beta-lead(II) oxide, nanosheet, 3 layers by r²SCAN+D3(BJ) → average electron effective mass 0.34 m_0